formula, space group, case, functional, remark, surface energy per unit area [J m⁻²]
Ag4 Cu1 Mg5, P4/mmm, "(110) slab, slab thickness = 9.1 Å", HSE12s, doubtful: it includes the strain energy of another functional's geometry, 0.90
Bi1 N2 S1 Ti4, P-6m2, "(11-20) slab, slab thickness = 4.8 Å", r2SCAN+SOC, doubtful: it includes the strain energy of another functional's geometry, 1.41